We ran r2SCAN on orthorhombic Zr2AlSe (Cmcm, #63) and found that its ε2 at 3 eV excluding the intraband (Drude) term is 10 and its ε2 at 5 eV excluding the intraband (Drude) term is 8.8.